formula & space group & method & longest distance from Ta to its first shell of neighbours [Å] \\
\hline
Ru$_{2}$TaW & Pmmm, no. 47 & DFT-PBEsol & 2.891 \\